[Ti(OH)(H2O)5]²⁺(aq) (octahedral, one unpaired electron) was studied in B3LYP-D4/C-PCM with no outer waters, where its O–H bond length for the most positively charged H equals 0.972 Å, its E_ZPE equals 352.0 kJ mol⁻¹ and its coordination number of Ti equals 6.
Within B3LYP-D4/C-PCM with no outer waters, [Pd(NH2OH)(H2O)3]²⁺(aq) (square planar, singlet, ligand bound by 1 amine N, protonated at O on N; ligand, in any protonation state: hydroxylamine) is found to have an O–H bond length for the most positively charged H of 0.975 Å, an E_ZPE of 317.5 kJ mol⁻¹ and a coordination number of Pd of 4.
aqueous [Mn(C2H3O2)(H2O)4]⁺ (distorted octahedral, sextet, ligand bound by 2 carboxyl O; ligand, in any protonation state: acetate) was studied in B3LYP-D4/C-PCM with no outer waters, where its O–H bond length for the most positively charged H equals 0.971 Å, its E_ZPE equals 381.8 kJ mol⁻¹ and its coordination number of Mn equals 6.
Within B3LYP-D4/C-PCM with no outer waters, aqueous [Fe(OH)3(H2O)]⁻ (distorted tetrahedral, quintet) is found to have an O–H bond length for the most positively charged H of 0.970 Å, an E_ZPE of 154.9 kJ mol⁻¹ and a coordination number of Fe of 4.